{"compound": "Ag₃ScIn₂", "space_group": "P4/mmm", "method": "HSE06", "density of electronic states g(E) within roughly 0.4 eV on either side of the Fermi level [states/eV per atom]": 0.339}
{"compound": "CuAuAg7", "space_group": "P312", "method": "HISS", "density of electronic states g(E) within roughly 0.4 eV on either side of the Fermi level [states/eV per atom]": 0.207}
{"compound": "Pd₂V₂C", "space_group": "R3̄m", "system": "neutral vacant Pd site (Va_Pd), 35-atom supercell", "method": "r²SCAN", "density of electronic states g(E) within roughly 0.4 eV on either side of the Fermi level [states/eV per atom]": 0.868}
{"compound": "Au₉MnMg₂", "space_group": "P4/mmm", "system": "neutral Mg-on-Au antisite defect (MgAu) (site 1 of 4), 24-atom supercell", "method": "r2SCAN+rVV10", "remark": "doubtful", "density of electronic states g(E) within roughly 0.4 eV on either side of the Fermi level [states/eV per atom]": 0.294}
{"compound": "Ba2ScIrO6", "space_group": "Fm-3m", "system": "C substituting for O, 1 in 18", "method": "HSE06", "density of electronic states g(E) within roughly 0.4 eV on either side of the Fermi level [states/eV per atom]": 0.022, "spin polarization ratio near the Fermi energy [%]": -83.41, "net magnetic moment of the simulation cell (spin only) [Bohr magnetons]": 4, "largest on-site spin moment [Bohr magnetons]": 1.000}
{"compound": "In₄RhIr₃", "space_group": "I4/mmm", "system": "neutral N at an interstitial site (Nᵢ), 32-atom supercell", "method": "r²SCAN", "density of electronic states g(E) within roughly 0.4 eV on either side of the Fermi level [states/eV per atom]": 0.482}
{"compound": "PdNi3N", "space_group": "C2/m", "method": "N12", "density of electronic states g(E) within roughly 0.4 eV on either side of the Fermi level [states/eV per atom]": 1.226}
{"compound": "LiIrF6", "space_group": "R-3", "system": "Na substituting for Li, 1 in 4", "method": "LDA", "density of electronic states g(E) within roughly 0.4 eV on either side of the Fermi level [states/eV per atom]": 0.660, "spin polarization ratio near the Fermi energy [%]": -45.34, "net magnetic moment of the simulation cell (spin only) [Bohr magnetons]": 5.938, "largest on-site spin moment [Bohr magnetons]": 1.130}
{"compound": "Bi₂ZrHf₃P₂", "space_group": "P3m1", "method": "HSE06", "density of electronic states g(E) within roughly 0.4 eV on either side of the Fermi level [states/eV per atom]": 0.241}
{"compound": "Mn5Si3-type Y₅Si₃", "system": "substitutional Pd impurity at the Y site (PdY) (15-fold site), 1 in every 20 substituted", "method": "PBEsol", "density of electronic states g(E) within roughly 0.4 eV on either side of the Fermi level [states/eV per atom]": 0.677}
{"compound": "CuNiSr₂Sb₂", "space_group": "P6̄m2", "method": "AM05", "remark": "doubtful", "density of electronic states g(E) within roughly 0.4 eV on either side of the Fermi level [states/eV per atom]": 0.448}
{"compound": "CuAlSe₂ (copper aluminum selenide)", "space_group": "R3m", "method": "MS1", "density of electronic states g(E) within roughly 0.4 eV on either side of the Fermi level [states/eV per atom]": 0.077}
{"compound": "Ga₂Au₂Y", "space_group": "I4/mmm", "system": "substitutional Zn impurity at the Ga site (ZnGa), 1 in every 10 substituted", "method": "mBEEF", "density of electronic states g(E) within roughly 0.4 eV on either side of the Fermi level [states/eV per atom]": 0.445}
{"compound": "Al₂Ti₅C₃ MAX phase", "system": "substitutional N impurity at the C site (NC) (site 2 of 2), doped with 11.1% nitrogen", "method": "r²SCAN", "density of electronic states g(E) within roughly 0.4 eV on either side of the Fermi level [states/eV per atom]": 0.329}
{"compound": "SrMgInAl2", "space_group": "Imm2", "method": "r²SCAN", "density of electronic states g(E) within roughly 0.4 eV on either side of the Fermi level [states/eV per atom]": 0.248}
{"compound": "Ag2V3S6Se", "space_group": "P31m", "system": "neutral Se-on-Ag antisite, 36-atom cell", "method": "r²SCAN", "remark": "doubtful: the cells may differ in a second way, such as a distortion that only some of them made, so their differences needn't come from the stated change", "density of electronic states g(E) within roughly 0.4 eV on either side of the Fermi level [states/eV per atom]": 0.480}